{"formula": "ordered Mg₀.₅Hg₀.₅Te₀.₇₅Se₀.₂₅", "sg": "Pm", "xc": "GLLB-SC", "hole eff. mass (directional harmonic avg.) [m_e]": 0.449}
{"formula": "ordered Ba₀.₅Sr₀.₅In₂O₄", "sg": "Pm", "xc": "DFT-r2SCAN", "hole eff. mass (directional harmonic avg.) [m_e]": 1.482, "median optical transition energy E_med [eV]": 8.730, "mixing enthalpy with respect to P21/m BaIn₂O₄ and P21/m SrIn₂O₄ [meV/atom]": 6.190}
{"formula": "S2 Se2 Si1 Sn2", "sg": "Cm", "xc": "DFT-PBEsol", "hole eff. mass (directional harmonic avg.) [m_e]": 0.208}
{"formula": "BaCoSeSO8", "sg": "Cm", "xc": "WC", "remark": "doubtful: the gap is so narrow that the bands may be inverted", "hole eff. mass (directional harmonic avg.) [m_e]": 6.475}
{"formula": "Cs2 F5 O1 Sb1", "sg": "I4mm", "xc": "PBEsol+D3(BJ)", "remark": "doubtful", "hole eff. mass (directional harmonic avg.) [m_e]": 3.836}
{"formula": "Ge1 O4 V1", "sg": "I4₁md", "xc": "DFT-r2SCAN", "hole eff. mass (directional harmonic avg.) [m_e]": 3.981, "polycrystalline shear modulus in the Voigt-Reuss-Hill approximation [GPa]": 140.0, "Young's modulus (Voigt–Reuss–Hill average) [GPa]": 356.0, "stiffness matrix element C11 [GPa]": 515.7, "stiffness matrix element C12 [GPa]": 34.91, "stiffness matrix element C13 [GPa]": 190.1}
{"formula": "BaSrZrTiO6", "sg": "F-43m", "xc": "LAK", "remark": "doubtful", "hole eff. mass (directional harmonic avg.) [m_e]": 1.290}
{"formula": "Br2 Ca3 O4 Si1", "sg": "P1̄", "xc": "DFT-r2SCAN", "remark": "doubtful", "hole eff. mass (directional harmonic avg.) [m_e]": 3.631}
{"formula": "Bi6 S2 Se4 Te3", "sg": "Cm", "xc": "r²SCAN+D3(BJ)", "hole eff. mass (directional harmonic avg.) [m_e]": 0.438, "mixing enthalpy with respect to R3̄m Bi₂Se₂Te and R3̄m Bi₂S₂Te [meV/atom]": 0.667}
{"formula": "Os1 Ru1 Te4", "sg": "P2/m", "xc": "DFT-r2SCAN", "hole eff. mass (directional harmonic avg.) [m_e]": 0.406}
{"formula": "Mn2 O8 W1 Zr1", "sg": "Cmmm", "xc": "r²SCAN+rVV10", "remark": "not the ground state", "hole eff. mass (directional harmonic avg.) [m_e]": 0.648, "largest local magnetic moment (spin contribution) [Bohr magnetons]": 3.458}
{"formula": "Cd1 Ga2 Ge1 N4", "sg": "I4̄2m", "xc": "BLYP+D3", "hole eff. mass (directional harmonic avg.) [m_e]": 0.371}
{"formula": "rhombohedral Bi2Te3", "sg": "R-3m", "case": "sheet, 3 layers", "xc": "DFT (LDA)", "hole eff. mass (directional harmonic avg.) [m_e]": 1.041}
{"formula": "Cd1 I2 O2 Pb2", "sg": "C2/m", "case": "two-dimensional structure, 2 layers thick", "xc": "DFT (LDA)", "hole eff. mass (directional harmonic avg.) [m_e]": 1.032}
{"formula": "YInV2O8", "sg": "I-4m2", "xc": "DFT-r2SCAN", "hole eff. mass (directional harmonic avg.) [m_e]": 3.869}
{"formula": "Al2 B2 Ga1 N1 P4", "sg": "Imm2", "xc": "TM", "remark": "doubtful", "hole eff. mass (directional harmonic avg.) [m_e]": 0.427}